crystal  space group  system  functional  remark  result
BaSrMg5Ag5  Pmmm  -  LAK  -  near-Fermi-level density of states (DOS, window half-width ≈ 0.4 eV) 0.501 states/eV per atom
GaInLi2S4  I-4  Ge dopant on an In site (Ge_In), 1 in 4  HSE06  doubtful: the moment doesn't fit the electron count, so bands are partly filled on this k-mesh  theoretical maximum bandgap in the neighbourhood of the Fermi energy 2.127 eV; theoretical E_gap (HOMO-LUMO) 0.000 eV; total magnetization of the cell 0.503 μ_B; largest on-site spin moment 0.097 μ_B
MoTa6  R-3  (10-11) facet, 8.2 Å film  r²SCAN  -  average nearest-neighbor distance 2.702 Å; height difference between the highest and lowest nuclei in the film 7.343 Å; min. internuclear distance 2.618 Å
YGe2TaO8  I-4  neutral O vacancy (V_O) (site 1 of 2), 24-atom cell, from the pure elements  vdW-DF-cx  doubtful: it includes the strain energy of another functional's geometry  energy of formation 3.51 eV
TaHfCN  P3m1  (11-20) facet, 4.6 Å film  r²SCAN  -  E_vac − E_F 3.95 eV
ScNa2SbSe4  P2/m  Ge dopant on a Sb site (Ge_Sb), 1 in 4  PET-OMat-S (machine-learned potential)  -  ΔE_sub 0.26 eV
Ni3IrGe2  Pmc21  Ga dopant on a Ge site (Ga_Ge) (next to 4 Ir and 5 Ni), 1 in 8  HSE06  -  near-Fermi-level density of states (DOS, window half-width ≈ 0.4 eV) 0.256 states/eV per atom
hafnium digermanide (HfGe2)  -  (100) slab, about 8 Å thick, with Pb for the outermost Ge  r²SCAN  -  near-Fermi-level density of states (DOS, window half-width ≈ 0.2 eV) 0.542 states/eV per atom